Simulation summary

| compound | symmetry | case | method | remark | result |
|---|---|---|---|---|---|
| ordered Mg0.2Cd0.8Te0.4Se0.6 | P1, no. 1 | - | r²SCAN | - | electron effective mass m* 0.12 m_e |
| BiPb2SbSe5 | Cm, no. 8 | using the Sn2BiSbSe5 cell parameters | PET-MAD-S 1.6 (machine-learned potential) | - | lowest zone-centre optic mode frequency (negative when imaginary) -86.17 cm⁻¹ |
| Nb2ZnB6 | P6/mmm, no. 191 | - | HSEsol | - | bulk modulus 275 GPa |
| Ga3CaGe | Cm, no. 8 | - | GGA-PBEsol | - | E_form -0.33 eV atom⁻¹ |
| In3GaPAs3 | P3m1 | - | MS-B86bl | - | E_form -0.23 eV atom⁻¹ |
| Cu3MoTi4 | P4/mmm, no. 123 | - | GGA-PBEsol | doubtful | lattice parameter c 11.88 angstrom |
| AlNiZnHf | F-43m, no. 216 | - | GGA-PBEsol | - | lowest zone-centre optic mode frequency (negative when imaginary) 131.0 cm⁻¹; mean free path of electrons at 300 K 4.716 nm |
| Al2PSb | R3m | at 3 GPa | B1WC | - | calculated band gap E_g 0.98 eV |
| Y2Mg3O6 | R3m, no. 160 | - | LDA | doubtful | electron effective mass m* 0.48 m_e |
| AgNaS | P4/nmm, no. 129 | - | revTPSS | - | volume per atom 19.5 A^3/atom |
| alpha-LiIO3 | - | (0001) biaxial strain, ε = +1.6% | GGA-PBEsol | - | elastic strain energy 2.024 meV atom⁻¹; avg. in-plane stress (+ = tension) 1.889 GPa |
| BiBa2KO | P4/mmm, no. 123 | using the KBa2SbO cell parameters | HSE | - | average nearest-neighbor distance 2.888 angstrom; average Bi-site bond length (12 nearest neighbors) 3.786 angstrom |
| HfMgN2 | R-3m, no. 166 | -0.5% axial strain in the [0001] direction | LDA | - | volume per atom 10.8 A^3/atom |
| IrHfSi2 | Pmn2_1, no. 31 | - | HSE | - | volume per atom 15.1 A^3/atom |
| ordered Al0.5Ga0.5Sb0.25As0.75 | Pmm2, no. 25 | (001) biaxial strain, ε = -0.75% | HSE | - | unit-cell edge length a 4.076 angstrom; length of lattice vector b 4.076 angstrom; lattice parameter c 11.66 angstrom; density 4.629 g/cm3; average nearest-neighbor distance 2.488 angstrom; shortest Sb–neighbor distance in the first coordination shell 2.598 angstrom |
| CuPd2Y3 | P4/mmm, no. 123 | - | r²SCAN | - | E_form -0.69 eV atom⁻¹ |
| Ag2SrSe2 | P-3m1, no. 164 | - | r²SCAN | - | unit-cell edge length a 4.441 angstrom; lattice parameter c 7.274 angstrom; density 6.167 g/cm3; average nearest-neighbor distance 2.817 angstrom |
| Al6N5P | P31m | - | PET-OMAD-S (machine-learned potential) | - | C44 86.01 GPa; isotropic Poisson ratio (VRH) 0.265; polycrystalline longitudinal sound velocity 9.691 km s⁻¹; v_t (polycrystal) 5.480 km s⁻¹; θ_D from elastic constants 798.4 K |
| AlIn6As6P | R3m, no. 160 | - | HISS | - | calculated min. direct gap 0.989 eV |
| NbW | P4_2/mmc, no. 131 | - | optB88-vdW | - | volume per atom 17.2 A^3/atom |
| Ag2BeGeTe4 | I-42m, no. 121 | - | v2-sregTM | - | calculated band gap E_g 0.00 eV |
| YSeF | P4/nmm | - | r²SCAN | - | low-frequency dielectric constant 16.7 |
| RuZnAs | P-62m, no. 189 | - | GGA-PBEsol | - | mean density of states in a window of roughly ±0.2 eV centred on E_F 0.450 states/eV per atom |
| HgK2GeSe4 | I-42m, no. 121 | - | r²SCAN | doubtful | direction-averaged hole mass m_h (harmonic mean) 1.123 m_e |
| Mo2TaTi | F-43m, no. 216 | - | PET-OMat-S (machine-learned potential) | - | volume per atom 16.4 A^3/atom |
| PbSrO2 | Pmmn, no. 59 | - | r²SCAN | - | volume per atom 21.6 A^3/atom |
| ordered W0.5Mo0.5Si | P-6m2, no. 187 | - | GGA-PBEsol | - | mean ρ_0 × λ over crystal directions 16.86 10⁻¹⁶ Ω m²; ρλ perpendicular to the c-axis 18.28 10⁻¹⁶ Ω m²; ρ × λ parallel to the c axis 14.59 10⁻¹⁶ Ω m²; isotropic Poisson ratio (VRH) 0.284; polycrystalline longitudinal sound velocity 6.240 km s⁻¹; v_t (polycrystal) 3.427 km s⁻¹ |
| PdCuAsO | P4/nmm | - | GGA-PBEsol | - | C33 105.2 GPa; C44 7.39 GPa; isotropic Poisson ratio (VRH) 0.423; polycrystalline longitudinal sound velocity 4.217 km s⁻¹; v_t (polycrystal) 1.542 km s⁻¹; θ_D from elastic constants 206.0 K |
| GeTe2 | I4/mmm, no. 139 | using the SnTe2 cell parameters | HSE | - | mean density of states in a window of roughly ±0.2 eV centred on E_F 0.350 states/eV per atom |
| KB2BiO6 | R-3 | - | LDA | - | calculated band gap E_g 1.72 eV |
| ZnAsP | I2_12_12_1, no. 24 | - | LDA | - | E_form -0.09 eV atom⁻¹ |
| GeTiS2Se2 | P3m1, no. 156 | - | r2SCAN+rVV10 | - | density 4.479 g/cm3; average nearest-neighbor distance 2.463 angstrom; unit-cell edge length a 3.492 angstrom; lattice parameter c 24.06 angstrom; average Ge-site bond length (6 nearest neighbors) 2.477 angstrom |